formula	symmetry	system	functional	WF [eV]
AlAu	P6₃/mcm	(0001) face, 9.5 Å film	hybrid DFT (HSE06)	4.63
Cu₆NiPt₅	Immm	(001) face, 17.1 Å film	DFT (r2SCAN)	5.25
BaGePd₂	P6₃/mmc	(112̄0) face, 8.8 Å film	DFT-PBEsol	3.35
Hf2Ni2Ga	-	(101) film, about 12 Å thick (on the ordered crystal's own axes), with Co for the outermost Ni	DFT (r2SCAN)	3.58
O₄VW	I4₁md	(110) face, 9.4 Å film	r2SCAN+D3(BJ)	5.38
Cu₂Ni	P3̄m1	(0001) face, 6.1 Å film	DFT (LDA)	5.26
Ga₂LaPd₂Sc	P3̄m1	(101̄0) face, 11.5 Å film	HSE03+SOC	4.29
Pd2Ni2AgIn5	P3m1	(11-20) surface, 6.6 Å film	hybrid DFT (HSE06)	4.37
InSn₂	I4/mmm	(001) face, 14.7 Å film	DFT-PBEsol	4.08
Cu₂LaNi	P1̄	(001) face, 6.0 Å film	DFT-PBEsol	4.31
Se₆TiV₂	-	2D sheet	DFT (r2SCAN)	5.53
AgAl₃Ti₂	Cmmm	(010) face, 12.4 Å film	DFT (r2SCAN)	4.18